[r2SCAN] TiIrZn [#164]: modulus of elasticity in shear = 60.3 GPa, modulus of elasticity = 164 GPa, Poisson coefficient = 0.36, density = 11.6 g/cm³, hydrostatic bulk modulus = 193 GPa, universal anisotropy index A^U = 4.4
[r2SCAN+rVV10] Hf2Te3Se [#164]: dNN(Hf–Se) = 2.69 Å, dNN(Hf–Te) = 2.88 Å